- zinc-blende BP (F-43m), W on B's site, charge +1, 2 unpaired electrons: PBEsol (partly with r²SCAN force constants) + T-matrix (remark: not checked against measurements; leaves out scattering by the defect's spin or reorientation; from a small supercell, whose images affect the defect strongly) first (lowest) phonon-scattering resonance frequency, from phase shifts, whether sharp or broad 2.5 THz
- Pca2_1 ZrO2 (101) slab in vacuum (8 cation layers), P ∥ c, 1×2 cell, 1 O²⁻ moved (P− face → P+ face) per 74 Å²: LDA on r²SCAN+rVV10 geometries (remark: not checked against measurements) vacuum level step across the film (positive-polarization side minus negative-polarization side) 0.19 eV
- AlN, aluminum-site boron next to aluminum-site zirconium, q = -1, point group Cs: r2SCAN meta-GGA d_min(B–N) at the defect 1.442 Å, net integrated spin magnetization 2 μB
- cubic diamond (C), substitutional germanium impurity next to a substitutional oxygen impurity, charge -1, spin 1/2, about C1 symmetry, nucleus: Ge with 1 O at 1.71 Å and 4 C at 1.81 to 2.24 Å, part of the defect, 2.57 Å from the atom with the most spin: DD-PBE0 on HSE06 geometries (remark: the isotropic part lacks core polarization) isotropic component of the germanium-73 hyperfine tensor 6.00 MHz, anisotropic ⁷³Ge hyperfine coupling constant b (A∥ = a + 2b) 0.41 MHz